Calculated properties

[HSE06-D3(BJ)//r2SCAN+rVV10 with a CCSD(T) cluster correction] α-cristobalite SiO2(101) at a single-silanol coverage of 4.9 groups/nm², etch step (*O)3Zr(OH) + HCl(g) → (*O)3ZrCl + H2O(g) (HCl replacing OH; Zr in place of the reacting Si atom), lateral cell size: 1.63 nm² (remark: not checked against measurements; a lower adsorbed state, with the proton already passed, may exist): initial-state adsorption energy Ead (negative for binding) = -0.35 eV
[HSE06-D3(BJ)//r2SCAN+rVV10 with a ωB97M-V cluster correction] otherwise H-covered Si(110), reaction SnCl2(g) → SnCl2* (addition to dangling bonds; the Sn atom bridges the two sites) at two bonded surface atoms (bare Si and bare Si), 1.25 nm² cell (remark: not checked against measurements; one of the step's bonds has already formed): pre-reaction adsorption energy, negative when bound = -1.00 eV